{"formula": "hydroxylated wurtzite ZnO(0001) (5.6 bridging OH/nm²)", "case": "surface Zn atom (bonded to 3 O, and to N of the adsorbate; 1.2 Å below the adsorbate-free surface's top heavy atom; one of 2 alike) beside the adsorbed product of the step OH* + NH3 → NH2* + H2O, coverage 0.92 per nm²", "xc": "r²SCAN ΔSCF on r²SCAN+rVV10 geometries", "remark": "the slab has an unscreened polarization field; the product may have lower forms", "final-state (screening) contribution to the Zn 2p3/2 binding energy shift from the substrate line [eV]": 0.03}